Within r2SCAN, a neutral Zr-on-Sn antisite (site 1 of 2) in Au4Hf2ZrSn4 (I-42m) (33-atom cell, from the pure elements) is found to have an E_f of 2.00 eV.
The neutral boron self-interstitial (B_i) in orthorhombic MgRh3B (No. 38) (30-atom cell, chemical potentials of the pure elements) was studied in WC (remark: doubtful: it includes the strain energy of another functional's geometry), where its E_f equals -0.14 eV.
Within PBEsol, a neutral P interstitial in Ca2GeP2 (Cmc21) (30-atom cell, from the pure elements) is found to have an E_f of 1.20 eV.
A neutral gallium-on-scandium antisite (Ga_Sc) (14-fold site) in rhombohedral Sc4CoZnGa2 (No. 166) (32-atom cell, chemical potentials of the pure elements) was studied in HSE06 (remark: doubtful: it includes the strain energy of another functional's geometry), where its E_f equals 1.26 eV.